r²SCAN run on zirconium digermanide (ZrGe2) in Cmcm (remark: without LO-TO splitting) finished: highest zone-center phonon = 250 cm-1
r²SCAN run on Ba2PtAu in Amm2, fixed Ca2PtAu cell finished: lowest optical phonon at the zone centre (negative if imaginary) = 58.08 cm⁻¹
r²SCAN run on Zn3CdO4 in Pm-3m (remark: doubtful: the cell and its end members may not have kept one structure) finished: energy of mixing from ZnO and CdO in the Fm-3m structure = 100.5 meV/atom
GGA-PBEsol run on Sc3Al2GaN6 in P3m1 finished: electron effective mass = 0.28 m_e